(111)-oriented aluminum with 29.0 × 10¹⁴ hydrogen atoms/cm² added to its bare surface, recoil ejection of Al from the surface, kick along the outward normal to the Al atom, which has 6 Al-H and 1 Al-Al bonds to the surface and lies 1.93 Å below the highest atom, 0.83 nm² cell at 0 K, one trajectory after a recoil of 6.317 eV, the departing fragment being the kicked atoms with any ligands that hung on them, less any that have broken away
functional: r2SCAN molecular dynamics
rise of the departing fragment (at 87.12 fs): 3.52 Å
rise of the departing fragment (at 118.08 fs): 4.01 Å
rise of the departing fragment (at 161.26 fs): 4.51 Å

bare rutile GeO2(110), recoil ejection of Ge from the surface, kick along the outward normal to the Ge atom, which has 6 Ge-O bonds to the surface and lies 1.09 Å below the highest atom, 1.07 nm² cell at 0 K, one trajectory after a recoil of 9.053 eV, the departing fragment being the kicked atoms with any ligands that hung on them, less any that have broken away
functional: r2SCAN molecular dynamics
remark: may be off, as the trajectory didn't conserve energy well
rise of the departing fragment (at 195.11 fs): 3.52 Å

α-cristobalite SiO2(101) with 4.9 F per nm², then modified (O replaced by 2 F: 3.7 per nm²), recoil ejection of SiF3 from the surface, kick along the outward normal to the group SiF3 as a whole, which has 1 Si-O bond to the surface and whose Si lies 1.02 Å below the highest atom, 1.63 nm² cell at 0 K, one trajectory after a recoil of 10.96 eV, the departing fragment being the kicked atoms with any ligands that hung on them, less any that have broken away
functional: r2SCAN molecular dynamics
rise of the departing fragment (at 192.45 fs): 3.51 Å
rise of the departing fragment (at 240.45 fs): 4.01 Å

NH2- and NH-bearing amorphous Si3N4 in reconstructed form, with HF added at 6.9 per nm², recoil ejection of SiF2 from the surface, kick along the outward normal to the group SiF2 as a whole, which has 2 Si-N bonds to the surface and whose Si lies 3.41 Å below the highest atom, 1.16 nm² cell at 0 K, one trajectory after a recoil of 14.59 eV, the departing fragment being the kicked atoms with any ligands that hung on them, less any that have broken away
functional: r2SCAN molecular dynamics
remark: a learned potential made the glass
rise of the departing fragment (at 158.86 fs): 3.50 Å
rise of the departing fragment (at 209.94 fs): 4.01 Å